- PbSn4 [I-4m2]: GGA-PBEsol calculated energy gap 0.00 eV
- CsCl-type TlI [Pm-3m], (110) surface, 5.9 Å film: GGA-PBEsol surface energy γ 0.11 J/m²
- CuBiOTe [P4/nmm], neutral O vacancy, 32-atom cell: TPSS (remark: doubtful: the average over energy may be far from the value at the Fermi level itself, and can even change the other way) DOS within ~0.4 eV of EF 0.158 states/eV per atom
- WMoAs2I2, freestanding sheet: HSE calculated energy gap 0.00 eV
- hexagonal La2O3 [P-3m1], N substituting for O (6-fold site), under +1.5% of biaxial strain in the (0001) plane, 1 in 18: PBE+D3 total spin moment per cell 1 Bohr magnetons, largest single-site spin moment (m_max) 0.855 Bohr magnetons
- InGaPAs [I212121]: r²SCAN lattice parameter along the a axis 5.790 Å, b-axis lattice constant 5.794 Å, cell length c 11.49 Å
- MnSO4 [Cmcm], N substituting for O (3-fold site), 4.17% N: GGA-PBEsol lattice parameter along the a axis 5.278 Å, b-axis lattice constant 8.017 Å, cell length c 6.701 Å, ⟨dNN⟩ at the dopant site 1.553 Å, change in cell volume per atom -1.883 %
- Bi3SbSe2STe3 [Cm]: PBE+D3(BJ) average volume per atom 30.1 Å^3/atom
- (11-20) InB3P2Sb2 surface [R3m], 3.7 Å film: PET-OMat-S (machine-learned potential) surface energy γ 0.49 J/m²
- (100) LaCuAl3 surface [I4mm], 8.6 Å film: r²SCAN (remark: doubtful: it includes the strain energy of another functional's geometry) surface energy γ 1.37 J/m²
- alpha-WB [I41/amd], (110) surface, 4.4 Å film: GGA-PBE vacuum work function 4.57 eV
- Sb2Te3 [Pnma]: DFT-LDA average electron effective mass 0.17 mₑ